{"compound": "GeMn2Rh3(010) slab", "space_group": "No. 65", "system": "12.8 Å film", "method": "HSE06 hybrid DFT", "density of states within about 0.2 eV of the Fermi energy [states/eV per atom]": 0.283, "DOS spin polarization near E_F [%]": 11.94, "largest atomic spin magnetic moment [μB]": 4.394}